compound, symmetry, method, remark, result
FeCo4Ni, P3m1, EAM (force field), -, c44 55.48 GPa; ν_H 0.345; longitudinal wave velocity of the polycrystalline aggregate 5.394 km s⁻¹; isotropic aggregate V_S 2.626 km s⁻¹; Debye temperature from elastic constants 393.3 K
LaAu4, I4/mmm, PET-OMAD-S (machine-learned potential), -, c44 3.63 GPa; ν_H 0.453; longitudinal wave velocity of the polycrystalline aggregate 2.870 km s⁻¹; isotropic aggregate V_S 0.838 km s⁻¹; Debye temperature from elastic constants 102.9 K
Mn3ZnS2Te2, R3m, PET-OMat-S (machine-learned potential), not the ground state, c44 1.25 GPa; ν_H 0.422
NbRu2Pt, P4/mmm, PET-OMat-S (machine-learned potential), -, c44 196.4 GPa; ν_H 0.261; longitudinal wave velocity of the polycrystalline aggregate 5.795 km s⁻¹; isotropic aggregate V_S 3.295 km s⁻¹; Debye temperature from elastic constants 441.3 K
Nb2MoPd, P4/mmm, PET-MAD-S 1.6 (machine-learned potential), -, c44 60.31 GPa; ν_H 0.359; longitudinal wave velocity of the polycrystalline aggregate 5.187 km s⁻¹; isotropic aggregate V_S 2.434 km s⁻¹; Debye temperature from elastic constants 319.2 K
FeGa2Se4, I-4, PET-OMat-S (machine-learned potential), -, c44 28.00 GPa; ν_H 0.266; longitudinal wave velocity of the polycrystalline aggregate 3.605 km s⁻¹; isotropic aggregate V_S 2.035 km s⁻¹; Debye temperature from elastic constants 230.6 K
HgZnSSe, P63mc, Stillinger-Weber (force field), -, c44 25.63 GPa; ν_H 0.323; longitudinal wave velocity of the polycrystalline aggregate 4.077 km s⁻¹; isotropic aggregate V_S 2.083 km s⁻¹; Debye temperature from elastic constants 240.9 K
Mn4STe3, R3m, PET-OMat-S (machine-learned potential), not the ground state, c44 7.64 GPa; ν_H 0.346; longitudinal wave velocity of the polycrystalline aggregate 2.993 km s⁻¹; isotropic aggregate V_S 1.453 km s⁻¹; Debye temperature from elastic constants 157.7 K
Mn2RuAl3, P4/mmm, r2SCAN, doubtful, c44 117.1 GPa; ν_H 0.225; longitudinal wave velocity of the polycrystalline aggregate 6.489 km s⁻¹; isotropic aggregate V_S 3.863 km s⁻¹; Debye temperature from elastic constants 533.7 K
Ca2SbBr, P4/mmm, SOGGA, -, c44 15.52 GPa; ν_H 0.249; longitudinal wave velocity of the polycrystalline aggregate 4.061 km s⁻¹; isotropic aggregate V_S 2.349 km s⁻¹; Debye temperature from elastic constants 251.4 K
HfThBr8, I-4m2, PET-MAD-S 1.6 (machine-learned potential), -, c44 14.19 GPa; ν_H 0.256; longitudinal wave velocity of the polycrystalline aggregate 3.268 km s⁻¹; isotropic aggregate V_S 1.871 km s⁻¹; Debye temperature from elastic constants 199.1 K
Zn6S3Se2Te, R3m, PET-OMat-S (machine-learned potential), -, c44 23.96 GPa; ν_H 0.290; longitudinal wave velocity of the polycrystalline aggregate 4.508 km s⁻¹; isotropic aggregate V_S 2.451 km s⁻¹; Debye temperature from elastic constants 287.0 K